crystal  symmetry  method  result
PtNi2Ag3O6  C2/m  HSE06  density of states within about 0.4 eV of the Fermi level 0.186 states/eV per atom; spin polarisation near the Fermi level 96.01 %; largest spin moment on one atom 1.498 μB
BeZnSe2  Pmn2_1  HSE06  computed smallest direct gap 3.344 eV